Calculated properties

HISS predicts that a Be–Zn defect pair (Be_{Ga}–Zn_{Ga}) in wurtzite gallium mononitride (net magnetization 0 μB (q = 0), 1 μB (q = -1)) (remark: one charge is never the lowest (negative U); a lower electronic state was found; one vibration describes it poorly; such values missed their lab check) has a Huang–Rhys factor S for relaxation in charge state 0 from the geometry of charge state -1 of 21, an energy of the effective phonon mode at charge 0, 1D configuration coordinate for the 0/-1 transition of 61 meV and an energy of the effective phonon mode at charge -1, 1D configuration coordinate for the 0/-1 transition of 57 meV.
DD-PBE0 on r2SCAN geometries predicts that Ni interstitial in a-MgSiO3 (average of the lowest-energy sites of the cells) (remark: not checked against measurements; a learned potential made the glass; charge or spin leaves the guest in some cells; this method may prefer other sites) has a (3+/2+) defect level above the top of the valence band of 0.59 eV.
LAK on r2SCAN geometries gives an O atom (bonded to 1 Ga and 2 Zn; 2.69 Å from the defect) at an O vacancy (charge +2; the missing O was bonded to 2 Ga and 1 Zn; nearest metals Ga at 1.9 Å, Zn at 2.2 Å, Zn at 3.3 Å, Zn at 3.5 Å and Zn at 3.5 Å) in amorphous oxide of Ga and Zn in the atomic ratio 1:5 (remark: such values missed their lab check; a learned potential made the glass; includes a lasting rearrangement of the glass) an oxygen-17 quadrupolar coupling C_Q of 5.02 MHz.
r2SCAN on HSE06 geometries predicts that a Sn–Cu defect pair (Sn_{Si}–Cu_{i}) in low quartz (silicon(IV) oxide) (charge +2, spin 1/2, about C1 symmetry, nucleus: Cu with 4 O at 1.87 to 2.22 Å, part of the defect and with the most spin) (remark: not checked against measurements) has a ⁶³Cu quadrupole coupling constant CQ of -67.6 MHz.
HISS predicts that the C_Si–F complex near the interface between SiO2 and the polar faces of 4H-SiC (5.8 Å inside 4H-SiC from interface 1, SiO2/4H-SiC on the (0001) Si face) (remark: one site in one model; includes a wider rearrangement of the stack; not checked against measurements) has a binding energy relative to an isolated F atom (positive if bound) with the Fermi level at the 4H-SiC valence band maximum of 3.79 eV.
DD-PBE0 on HSE06 geometries gives substitutional Au complexed with an interstitial vanadium atom in diamond cubic elemental silicon in Fd-3m, No. 227 (charge +2, spin 1, about C2v symmetry, nucleus: V with 9 Si at 2.45 to 2.77 Å and 1 Au at 2.75 Å, part of the defect and with the most spin) (remark: not checked against measurements) a CQ(⁵¹V) of 3.31 MHz.
ωB97M-V//ωB97X-D3(BJ) gives gaseous Fe(C4H6)(CO) (name: (butadiene)(carbonyl)iron) (remark: not checked against measurements; unsure, as CCSD(T) disagrees; spin-contaminated) an adiabatic IE of 6.39 eV.
r2SCAN on r2SCAN+rVV10 geometries gives a free-standing (011) film of 8 cation layers cut from polar orthorhombic (Pca21) HfO2 (polar axis c, with 3 H2O taken up on each face and 1 × (H⁺ taken off on the positive face and H⁺ added on the negative face) per 37 Å² cell) (remark: not checked against measurements; the bare film is only metastable) a cumulative H2O adsorption energy per cell on the initially bare film (negative if energetically favoured) of -9.500 eV.
r2SCAN on HSE06 geometries predicts that an Al–Ta defect pair (Al_{Zr}–Ta_{Zr}) in baddeleyite (zirconium(IV) oxide) (charge -1, spin 1/2, about C1 symmetry, nucleus: Zr with 7 O at 2.06 to 2.34 Å, 3.24 Å from the atom with the most spin) (remark: not checked against measurements) has a quadrupole interaction constant eQV_zz/h for zirconium-91 of 22.8 MHz.
DFT-r2SCAN predicts that a Ga atom (bonded to 5 O; to 4 O without the defect; 2.60 Å from the defect) at interstitial H (charge +1; as a hydroxyl; nearest metals Ga at 2.5 Å, In at 2.6 Å, Ga at 2.6 Å, In at 2.7 Å and In at 2.9 Å) in amorphous oxide of In and Ga in the atomic ratio 1:2 (remark: such values missed their lab check; a learned potential made the glass) has a ⁷¹Ga quadrupole coupling constant (C_Q) of 17.7 MHz and a quadrupolar asymmetry parameter ηQ of 0.80.
r2SCAN+rVV10 gives BCl3 on InP(100)(2×2) terminated by P dimers carrying one H per dimer (associative (non-dissociative) adsorption at 0.72 nm⁻²) a shortest B(adsorbate)-P(surface) bond length of 1.99 Å and a largest B-Cl bond length change upon adsorption of 0.159 Å.
DD-r2SCAN + one-dimensional multiphonon theory with HSE06 coupling predicts that Ge on Si's site next to a vacancy of C in 4H-SiC in P63mc (on the hexagonal site of Si and the quasi-cubic site of C, net spin 1 μB at charge -1 and 0 μB at charge -2) (remark: depends on where the coupling is taken; such values missed their lab check badly, and real capture can be far faster) has an electron trapping cross-section at 300 K, direct multiphonon mechanism, trap charge -1 before capture of 1e-18 cm².
RPBE on r2SCAN geometries gives Ta interstitial in a-Ni60Nb40 (geometry-optimized from the largest cavities, site average) (remark: the same calculation in r2SCAN missed its lab check; a learned potential made the glass; single hops understate the barrier to diffusion) an activation energy of the lowest-barrier elementary jump of 1.50 eV.
HSE06-D3(BJ)//r2SCAN+rVV10 predicts that a neutral Se atom on P's site in bare GaP(110) (in-plane supercell area 1.25 nm²) (remark: r2SCAN+rVV10 missed its lab check; its electronic state is in doubt; may include the trapping of the dopant's carrier) has a segregation energy from the 6th layer to the outermost layer, negative when segregation is favoured of -1.10 eV, a total-energy difference E_2nd layer − E_6th layer of -0.36 eV, a total-energy difference E_3rd layer − E_6th layer of -0.36 eV and a ΔE_seg (L6 → L4), <0 favourable of -0.25 eV.
DFT-HSE06 predicts that substitutional Fe on the Ti site in rhombohedral barium metatitanate in R3m, No. 160 (remark: less sure for a partly filled d or f shell; a charge may not be stable; the host's gap is unsure; this method missed its lab check) has a (2+/+) defect level above the top of the valence band of 0.62 eV and a (2+/+) defect level below the bottom of the conduction band of 3.54 eV.
DFT-r2SCAN gives an In atom (with a share of the trapped electrons; neighbours O at 2.17, 2.18, 2.18 and 2.24 Å; nearest metal Ga at 3.09 Å; 1.96 Å from the defect) at an O vacancy (charge 0; the missing O was bonded to 3 In and 1 Ga; nearest metals Ga at 1.5 Å, In at 2.0 Å, In at 2.4 Å, In at 2.5 Å and Ga at 3.5 Å) in amorphous oxide of In and Ga in the atomic ratio 1:1 (remark: such values missed their lab check, which had only other elements; a learned potential made the glass) a nuclear quadrupole interaction constant C_Q(¹¹⁵In) of 316 MHz and a quadrupolar asymmetry parameter ηQ of 0.11.
transition-state theory with Eckart tunneling on PBE0-D3(BJ)//ωB97X-D3(BJ) gives the reaction of W(NH2)Cl4 with NH3 to form W(NH2)2Cl3 and HCl in the gas phase (remark: the same calculation in ωB97M-V missed its lab check on rates; strong spin-orbit coupling is left out) a log10 of the high-pressure-limit rate constant (cm³ molecule⁻¹ s⁻¹) at 100 °C of -17.3, a log10 of the high-pressure-limit rate constant (cm³ molecule⁻¹ s⁻¹) at 200 °C of -16.5, a log10 of the high-pressure-limit rate constant (cm³ molecule⁻¹ s⁻¹) at 300 °C of -15.9 and a log10 of the high-pressure-limit rate constant (cm³ molecule⁻¹ s⁻¹) at 400 °C of -15.5.
RPBE gives diffusion of the interstitial F along the (114)[1-10] symmetric tilt grain boundary in C11b MoSi2 (remark: not checked against measurements; some host atoms leave their sites in the lowest form) a segregation energy relative to the same defect in bulk MoSi2 (negative = favourable) of -3.23 eV.
RPBE gives TiSi2 in Cmcm (C49 structure, axes a < c < b, in tension along [100], other stresses relaxed) a true tensile stress at 1% strain of 2.10 GPa, a true tensile stress at 2.5% strain of 5.05 GPa, a true tensile stress at 5% strain of 9.45 GPa, a true tensile stress at 7.5% strain of 13.2 GPa, a true tensile stress at 10% strain of 16.3 GPa and a true tensile stress at 12.5% strain of 18.6 GPa.
PBEsol on rescaled r2SCAN geometries predicts that the O-S pair (interstitial O and interstitial S) in CuAl2 in I4/mcm (θ phase structure, 96-site supercell, 2.84 Å apart, sharing 2 host neighbours, O beside 4 Al, S beside 4 Al) (remark: not checked against measurements; the lone S has another site of nearly the same energy; may not be converged with the k-mesh) has an Eb (positive if bound) of 0.082 eV.
LAK on r2SCAN geometries gives an O atom (bonded to 4 In; 3.56 Å from the defect) (the lower in coupling of 2 such) at an O vacancy (charge 0; the missing O was bonded to 2 In and 1 Ga; nearest metals In at 1.9 Å, In at 2.1 Å, Ga at 2.1 Å, In at 3.4 Å and In at 3.5 Å) in amorphous oxide of In and Ga in the atomic ratio 3:1 (remark: such values missed their lab check; a learned potential made the glass; it may ionize in a larger cell) an oxygen-17 quadrupolar coupling C_Q of -2.27 MHz.
rev-vdW-DF2 predicts that an ordered monolayer of the phosphonic acid C6H7O3P (R-PO(OH)2 → RPO3H* + ½ H2, R = phenyl) on bare Pt(111) (3.75 molecules per nm², 1 per cell) (remark: this kind of calculation missed its lab check) has a film thickness from the topmost atom of the uncoated substrate to the topmost atom of the monolayer, ignoring hydrogen of 6.9 Å.
HSE06 on r2SCAN geometries predicts that a Zn atom (neighbours O at 1.92, 1.95 and 1.97 Å; H at 1.63 Å; nearest metal Ga at 3.09 Å; 1.63 Å from the defect) at an O vacancy holding one H (charge -1; as H on metal; the missing O was bonded to 1 Ga and 3 Zn; nearest metals Zn at 1.7 Å, Zn at 1.9 Å, Ga at 2.2 Å, Zn at 2.6 Å and Ga at 3.2 Å) in amorphous oxide of Ga and Zn in the atomic ratio 1:1 (remark: such values missed their lab check; a learned potential made the glass; metals trap two of the electrons) has a ⁶⁷Zn quadrupolar coupling constant C_Q of -17.2 MHz and a quadrupolar asymmetry parameter ηQ of 0.28.
r2SCAN with semicore states predicts that an O atom (bonded to 3 In at 2.12 to 2.16 Å) in amorphous 2:3:1 indium-gallium-zinc oxide (undefected host, quenched structure no. 8) (remark: such values missed their lab check; a learned potential made the glass) has an oxygen-17 quadrupolar coupling C_Q of 5.28 MHz.
LAK on r2SCAN geometries predicts that an O atom (bonded to 2 In and 2 Zn; 3.42 Å from the defect) at an O vacancy holding one H (charge -1; as H on metal; the missing O was bonded to 2 In and 2 Zn; nearest metals Zn at 1.9 Å, In at 2.1 Å, In at 2.3 Å, Zn at 2.7 Å and Zn at 3.2 Å) in amorphous In-Zn oxide (In:Zn = 1:2) (remark: such values missed their lab check; a learned potential made the glass; it may ionize in a larger cell; metals trap two of the electrons, and in HSE06 such forms are almost never as stable as charge +1) has an oxygen-17 quadrupolar coupling C_Q of 2.38 MHz.
HSE06-D3(BJ)//r2SCAN+rVV10 predicts that the reaction C2H5* + H* → C2H6(g) (recombinative desorption) at the two atoms of one dimer (Ga-C2H5 and P-H) on otherwise clean GaP(001)-2×4 with mixed dimers (A_cell = 2.36 nm²) (remark: its k-points omit Γ, so the gap may be too wide; the surface rearranged as it relaxed) has a vacuum-referenced LUMO level of the slab after the step and desorption of any gaseous product of -3.12 eV.
ωB97M-V//ωB97X-D3(BJ) gives the gas-phase dissociation W(CO)5(thf) → W(CO)4(thf) + CO (thf: tetrahydrofuran) (remark: not checked against measurements) a BDE(0 K) of 1.54 eV.
DFT-r2SCAN gives a vacancy of In next to interstitial F in bixbyite In2O3 in Ia-3 (on the In site with 6 O neighbours at a mean 2.19 Å, net spin 2 μB at charge 0 and 1 μB at charge -1) (remark: the same atoms are lower as another defect; one charge is never the lowest (negative U); the host also self-traps holes; from an extrapolated curve; such barriers missed their lab check, and real ones can be far lower) a classical activation energy for hole capture at charge -1, from the CC diagram of 0.10 eV and an Eb (Marcus), hole capture, q = -1 of 0.02 eV.
CCSD(T)//ωB97X-D3(BJ) predicts that IrCl(CO)3 + SiH2Cl2 → IrH(CO)3 + SiHCl3 (gas-phase ligand exchange) (remark: not checked against measurements) has an enthalpy change of the reaction at 298 K of -20.4 kJ/mol.
PBEsol on HSE06 geometries gives Au on Al's site in wurtzite AlN in P63mc (charge -1, spin 1/2, about C3v symmetry, nucleus: N with 3 Al at 1.81 to 1.84 Å and 1 Au at 2.20 Å, 2.2 Å from the atom with the most spin, mean of 3 alike) an isotropic hyperfine parameter A_iso of ¹⁴N of 1.68 MHz, an axial part b of the ¹⁴N hyperfine interaction (A∥ = a_iso + 2b) of 3.18 MHz, a ¹⁴N NQCC of 1.66 MHz and a spin-up minus spin-down electron count in the atom's Voronoi cell of 0.063 electrons.
DFT-r2SCAN predicts that a Ga atom (bonded to 4 O; 3.20 Å from the defect) at an O vacancy with one H 2.2 Å away (charge -1; as H on metal; the missing O was bonded to 1 In and 3 Zn; the metals nearest to the vacant site are Zn at 1.5 Å, In at 1.9 Å, Zn at 2.4 Å, Zn at 2.5 Å and Zn at 3.7 Å) in amorphous 2:1:2 indium-gallium-zinc oxide (remark: not checked against measurements; a learned potential made the glass; metals trap two of the electrons, and in HSE06 such forms are almost never as stable as charge +1; without the cell's charged background, about 0.2 eV higher per unit of positive charge; with the core hole its sign may differ) has an initial-state contribution to the Ga 1s binding energy shift from the average over Ga atoms in the defect-free film of 0.09 eV and a Ga 1s BE shift (initial state only, same atom, defective minus pristine) of 0.10 eV.
r2SCAN ΔSCF on r2SCAN+rVV10 geometries gives a Hf atom (in C9H17HfN2; bonded to 2 N and 5 C, and to O of the surface) of reacted HfCp(NMe2)3 (split into C9H17HfN2 (on O) and C2H6N (on Sn)) on bare rutile SnO2(110) (coverage 0.78 per nm²) (remark: not checked against measurements; other products may be lower; less sure for a transition metal in a compound) a Hf 4f7/2 core-level shift relative to Hf bonded to 3 N and 5 C in gas-phase HfCp(NMe2)3 of 1.71 eV, an initial-state part of the Hf 4f7/2 shift (relative to Hf bonded to 3 N and 5 C in gaseous HfCp(NMe2)3) of 2.75 eV and a final-state (screening) part of the Hf 4f7/2 shift (relative to Hf bonded to 3 N and 5 C in gaseous HfCp(NMe2)3) of -1.04 eV.